We ran HSE06 on a tungsten substitutional on hafnium (WHf) in HfO2 [Pca21] (in its lowest form at each charge) (remark: the supercell may bias an open shell's anisotropy; not checked against measurements) and found that its lowest principal value of the elastic dipole tensor for q = +1, EF = E_VBM (positive = expansive) is -8.7 eV, its intermediate principal double-force moment of the defect (elastic dipole, positive = expansive), charge +1, Fermi level at the top of the valence band is -6.7 eV and its highest principal component of the elastic dipole tensor, P_max (charge state +1, Fermi level at the valence band maximum, positive for expansion of the host) is -3.5 eV.